single Ar atom inserted into amorphous TaN, in one cell, at the most stable site, with nearby atoms N 2.54, Ta 2.62, N 2.71, Ta 2.77, N 2.79, N 2.80, Ta 2.85, N 2.91, Ta 3.34 Å away, without zero-point energy
functional: PBEsol on rescaled r²SCAN geometries
remark: not checked against measurements; a most stable site has a host atom moved to another place, and a lower one may have been missed; a learned potential made the glass
E_sol per atom at the most stable site, Ar gas reference: 3.16 eV

an extra N atom in amorphous W4N, in one cell, at the most stable site, with nearby atoms W 2.03, W 2.03, W 2.04, W 2.23, W 2.31 Å away, without zero-point energy
functional: RPBE on rescaled r²SCAN geometries
remark: not checked against measurements; the glass itself settled at a site, which makes this unsure; a learned potential made the glass
dissolution energy per atom from gaseous N₂ at the most stable site: -0.67 eV

single N atom inserted into amorphous TaC, in one cell, at the most stable site, with nearby atoms Ta 2.08, Ta 2.15, Ta 2.16, Ta 2.26, Ta 2.39 Å away, without zero-point energy
functional: r²SCAN
remark: not checked against measurements; a cell of the glass isn't fully settled; a learned potential made the glass
dissolution energy per atom from gaseous N₂ at the most stable site: -1.49 eV

an extra S atom in amorphous Ti37Al27C36, in one cell, at the most stable site, with nearby atoms Al 2.29, Ti 2.32, Ti 2.42, Ti 2.48, Ti 2.52, Ti 2.84 Å away, without zero-point energy
functional: r²SCAN
remark: not checked against measurements; the glass itself settled at a site, which makes this unsure; a most stable site has a host atom moved to another place, and a lower one may have been missed; a learned potential made the glass
energy of solution per solute atom at the most favorable site with respect to gas-phase triplet S₂: -2.18 eV

single O atom inserted into amorphous Ni₅₅W₄₅, in one cell, at the most stable site, with nearby atoms W 2.07, W 2.07, Ni 2.09, W 2.09, W 2.23 Å away, without zero-point energy
functional: PBEsol on rescaled r²SCAN geometries
remark: not checked against measurements; the glass itself settled at a site, which makes this unsure; a most stable site has a host atom moved to another place, and a lower one may have been missed; a learned potential made the glass
energy of solution per solute atom at the most favorable site with respect to gas-phase triplet O₂: -2.22 eV

single He atom inserted into amorphous W₂N, in one cell, at the most stable site, with nearby atoms N 2.20, W 2.22, N 2.23, N 2.24, W 2.40, N 2.46, N 2.50, W 2.77 Å away, without zero-point energy
functional: RPBE on rescaled r²SCAN geometries
remark: not checked against measurements; a learned potential made the glass
E_sol per atom at the most stable site, He gas reference: 1.40 eV

single F atom inserted into amorphous W₄N, in one cell, at the most stable site, with nearby atoms W 2.12, W 2.17, W 2.28 Å away, without zero-point energy
functional: PBEsol on rescaled r²SCAN geometries
remark: not checked against measurements; a cell of the glass isn't fully settled; a learned potential made the glass
dissolution energy per atom from gaseous F₂ at the most stable site: -2.53 eV

an extra Cl atom in amorphous Ti42C17N41, in one cell, at the most stable site, with nearby atoms Ti 2.58, Ti 2.86, Ti 2.87, N 2.95, Ti 3.05, Ti 3.17 Å away, without zero-point energy
functional: r²SCAN
remark: not checked against measurements; a site's energy may be too low, if the glass itself settled; a most stable site has a host atom moved to another place, and a lower one may have been missed; a learned potential made the glass
dissolution energy per atom from gaseous Cl₂ at the most stable site: -1.65 eV

single Ar atom inserted into amorphous Ta₄N₅, in one cell, at the most stable site, with nearby atoms Ta 2.64, N 2.76, Ta 2.95, N 2.96, N 3.03, N 3.03, Ta 3.23, Ta 3.37 Å away, without zero-point energy
functional: RPBE on rescaled r²SCAN geometries
remark: not checked against measurements; a cell of the glass isn't fully settled; a most stable site has a host atom moved to another place, and a lower one may have been missed; a learned potential made the glass
E_sol per atom at the most stable site, Ar gas reference: 2.61 eV

single N atom inserted into amorphous Ir₄₅Ta₅₅, mean over cells, without zero-point energy
functional: r²SCAN
remark: not checked against measurements; a learned potential made the glass
dissolution energy per atom from gaseous N₂ at the most stable site: -2.61 eV

an extra O atom in amorphous Ru70Ta30, in one cell, at the most stable site, with nearby atoms Ta 2.02, Ta 2.07, Ta 2.09, Ru 2.27 Å away, without zero-point energy
functional: PBEsol on rescaled r²SCAN geometries
remark: not checked against measurements; the glass itself settled at a site, which makes this unsure; a most stable site has a host atom moved to another place, and a lower one may have been missed; a learned potential made the glass
energy of solution per solute atom at the most favorable site with respect to gas-phase triplet O₂: -2.51 eV